Computed values

crystal & symmetry & method & non-SOC r2SCAN band gap [eV] \\
\hline
CaNOY & P4/mmm, No. 123 & r2SCAN meta-GGA & 1.12 \\
B2O9S2 & C2, No. 5 & r2SCAN meta-GGA & 7.76 \\
Fr2BaP2O6 & R-3m & r2SCAN meta-GGA & 4.93 \\
KRbSe3 & Cmc21, No. 36 & r2SCAN meta-GGA & 1.02 \\